Computed values

We ran the study of adsorption in HSE06 (starting from r²SCAN's structures) on the (100) surface of PtIn (space group C2/m) and found that its energy of hydrogen adsorption with the Heyd–Scuseria–Ernzerhof (HSE06) functional is -0.59 eV, its energy of sulfur adsorption with the Heyd–Scuseria–Ernzerhof (HSE06) functional is -0.51 eV and its E_ads(H) − E_ads(S) (HSE06) is -0.09 eV.

When the (0001) face of RuIrF6 (space group R-3) (slab: large) is calculated with the study of adsorption in HSE06 (starting from r²SCAN's structures), the energy of hydrogen adsorption with the Heyd–Scuseria–Ernzerhof (HSE06) functional is -0.88 eV.